Simulation summary

Q: What does DFT (PBEsol) give for a Rb dopant on a Sr site (site 2 of 2) in trigonal Sr$_3$Ti$_2$RuO$_9$ (space group P$\bar{3}$m1, trigonal) (1-in-6 replacement)?
A: The density of states within about 0.4 eV of the Fermi level is 0.212 states/eV per atom, the spin polarisation near the Fermi level is -15.06 %, the net spin moment of the cell is 4.965 μB and the largest spin moment on one atom is 1.382 μB.

Q: What does DFT (PBEsol) give for a neutral C vacancy (next to 2 Ta and 4 Zr) in tetragonal ZrTa$_2$C$_3$ (space group I4/mmm, tetragonal) (30 atoms per supercell)?
A: The density of states within about 0.4 eV of the Fermi level is 0.300 states/eV per atom.